First-principles data

With RPBE ΔSCF on r²SCAN+rVV10 geometries, we obtain for a B atom (in B2H5; bonded to 4 H and B) of the adsorbed product of the step B2H6 → H* + B2H5* (B2H6 dissociates at its B-H bond) on bare Al(111) slab (θ = 0.91 nm⁻²) (remark: its lab check passed, but had no case like this; the product may have lower forms) a binding energy of the B 1s photoemission line (zero at the Fermi level, calibrated using one measured line) of 189.78 eV.
Calculations on one H2O molecule in TiSi2O6 in non-crystalline form (lowest-energy interstitial site of one cell, centre 2.46 Å from the nearest pristine host atom, shortest contact with the host H···O 2.10 Å) with PBE0-D3(BJ) on r²SCAN+rVV10 geometries (remark: not checked against measurements; a learned potential made the glass; bonds of the glass change) yield a solution energy (relative to the free gas, negative if bound) of -0.85 eV.
With rev-vdW-DF2, we obtain for the band of the antisymmetric deformation of CH3 bonded to Pt (6 modes per cell) at the reacting site after the step Pt(MeCp)Me3 → C9H15Pt* + H* (Pt(MeCp)Me3 dissociates at a C-H bond of the ring's methyl) on bare iridium (111) substrate (1.0 nm² supercell) (remark: not checked against measurements; the product may have lower forms) an infrared intensity per cell for polarization perpendicular to the surface of 5.2 km/mol.
Calculations on interstitial Sb in α-quartz GeO2 (P3121) (in the lowest form on its migration path) with r2SCAN (remark: a rival form or path lies close; not checked against measurements) yield a minimum principal component of the elastic dipole tensor, charge state +3, Fermi level at the valence band maximum (positive for expansion) of -0.1 eV, an intermediate principal double-force moment of the defect (elastic dipole, positive = expansive), charge +3, Fermi level at the top of the valence band of 4.3 eV and a highest elastic dipole principal value for the defect with charge +3, Fermi level at the top of the valence band (expansion positive) of 12.5 eV.
Calculations on the H_{i}-La_{Hf} complex in ordered Hf0.5Zr0.5O2 (Pc) (polar orthorhombic phase, Hf and Zr in alternate (001) planes, charge +1, spin 1/2, about C1 symmetry, nucleus: Zr with 7 O at 2.02 to 2.30 Å, 4.01 Å from the atom with the most spin) with HSE06 (remark: a lower, rearranged state exists) yield an atomic f spin population ρf (PAW sphere) of 0.001 electrons.
With r²SCAN+rVV10, we obtain for the band of the bend of OH bonded to two Hf (the higher in wavenumber of 2 such; 3 modes per cell) at the reacting site before the step N-H* + HfCl4 → N-HfCl3* + HCl on amine-functionalized monoclinic HfO2(001) (3.8 bridging NH2 per nm², 3.8 bridging OH per nm²) (1.1 nm² supercell) (remark: such values missed their lab check in r2SCAN+rVV10) a ν̃_harm of the band's lowest-wavenumber component of 1211 cm⁻¹ and a harmonic wavenumber of the highest mode in the band of 1215 cm⁻¹.
Calculations on the band of the antisymmetric Si-C stretch of CH3 bonded to Si and W (one mode per cell) at the reacting site after the step SiMe3(NMe2) → SiMe3* + NMe2* on bare tungsten (110) substrate (1.1 nm² supercell) with PBEsol (remark: such values missed their lab check in r2SCAN+rVV10; the product may have lower forms) yield an ω_harm of 638 cm⁻¹.
With r2SCAN, we obtain for H diffusion along the coherent interface of Ir(111) with Ru(0001) (1:1 surface unit cells, twist angle 0°, in-plane strain in Ru of 0.5% and 0.5%) (remark: this method missed its lab check; an idealized interface; the defect probably lies lower away from the interface) an activation enthalpy of diffusion in the [-101] direction, including any defect formation enthalpy of 0.38 eV, an activation enthalpy of diffusion in the [1-21] direction, including any defect formation enthalpy of 0.38 eV, a minimum activation energy over directions, referenced to bulk diffusion of 0.08 eV and an activation enthalpy of s·δ·Dgb relative to volume diffusion, lowest-energy direction of -0.29 eV.
With harmonic transition-state theory on r²SCAN+rVV10//rev-vdW-DF2, we obtain for the reaction HfCp2Cl2* + H* → HfCp2Cl* + HCl* on Si-terminated HfSi(210) (axes b < c < a) (remark: the same calculation in rev-vdW-DF2 missed its lab check on barriers; freeing the products takes more than this barrier; no saddle, and the path may rise further; a reactant or product has no intact minimum) a common logarithm of the rate constant of the forward reaction in s⁻¹ per site, at 200 °C and unit coverages of -4.5, a common logarithm of the rate constant of the forward reaction in s⁻¹ per site, at 300 °C and unit coverages of -1.3 and a common logarithm of the rate constant of the forward reaction in s⁻¹ per site, at 400 °C and unit coverages of 0.9.
Calculations on an O atom (neighbours Ga at 1.85 Å (which has 4 O), Zn at 1.92 Å (4 O), Zn at 2.04 Å (5 O)) in a-Ga-Zn-O (cation ratio Ga:Zn = 1:1) (defect-free, melt-quenched sample 2, broadened by 1 eV, energy scale aligned to the experimental peak of ZnO) with r²SCAN with a full core hole (remark: not checked against measurements; a learned potential made the glass) yield an O K-edge XANES peak height (absolute cross section, peak 1 of 4) of 1.08 Mb, an O K-edge XAS intensity at the top of peak 2 of 4 (as a cross section) of 0.54 Mb, a photoabsorption cross-section σ at the 3rd of 4 O K-edge peaks of 0.52 Mb and an O K-edge XAS peak cross-section (peak 4 of 4) of 0.43 Mb.
With r²SCAN on HSE06 geometries, we obtain for the Ti_{Mg}-N_{O} complex in B1 magnesia (charge +2, spin 1/2, about C2v symmetry, nucleus: Ti with 5 O at 1.98 to 2.01 Å and 1 N at 2.00 Å, part of the defect, 2.0 Å from the atom with the most spin) a spin-up minus spin-down electron count in the atom's Voronoi cell of -0.023 electrons.
With B3LYP-D4/C-PCM, we obtain for the first intermediate in the aqueous oxidation of the Si-Si bond of SiH2(SiH3)-SiH3 (a cluster model of silicon) by HO2⁻ (no further explicit waters, etchant at 1 mol/L, multistep oxidation; at this point: with the bond whole) a Si–Si distance to the leaving group of 2.375 Å.
With r2SCAN, we obtain for Mg at the (21-31) twin boundary in hcp Ru (substitutional at the most compressed Ru site, one solute per 0.93 nm²) (remark: this method missed its lab check) a segregation energy ΔE_seg from a bulk Ru substitutional site (negative if bound) of -0.20 eV.
With r²SCAN+rVV10, we obtain for the etch step (*O)3Si(OSi(CH3)3) + HF(g) + HF(g) → (*O)2SiF(OSi(CH3)3) + *OH + HF(g) (HF breaking the Si-O back bond, with a second HF as the proton's relay) on amorphous SiO2 carrying 2.1 O-bound trimethylsilyl groups and 2.1 OH on each square nanometer (reaction site: Si, initial bonds to O: 1.60, 1.60, 1.66 and 1.66 Å, bond broken: 1.66 Å, cell area: 1.45 nm²) (remark: one patch of a glass that a learned potential made; one site of one small amorphous model; the reference surface relaxed to a lower form) a bond length d_Si–F in the product for the bond formed in the reaction of 1.60 Å and a bond length d_O–H in the product for the bond formed in the reaction of 0.96 Å.
Calculations on magnesium- and titanium-codoped wurtzite AlN, with 16.7% and 16.7% of cation sites occupied, respectively (uniform switching path through layered-hexagonal, (0001) film, ε_biax = +2%, one quasirandom Al32Mg8Ti8N48 cell) with LDA (remark: the same calculation in r2SCAN+rVV10 missed its lab check; real films switch at far lower fields) yield a forward-switching intrinsic Ec, from the steepest gradient of the energy–polarization path of 11.0 MV/cm and an ideal coercive field from the steepest point of the switching energy profile, backward of 10.7 MV/cm.
Calculations on a shorted capacitor of polar (Pca21) HfO2 (001) between Mo(110) electrodes (8 cation planes thick, bcc Mo strained to fit the film, abrupt single-domain model, polarization counted from cubic fluorite, with 1/2 O removed for each outermost cation at its top interface, polarized toward the top interface) with LDA on r²SCAN+rVV10 geometries (remark: the same calculation in HSE06 missed its lab check) yield an electron Schottky barrier height with polarization pointing away from the interface of 1.42 eV, an EC − EF at the interface that the polarisation points towards of 0.76 eV, a hole Schottky barrier height with polarization pointing away from the interface of 2.85 eV and a hole barrier height for polarization directed toward the interface of 3.50 eV.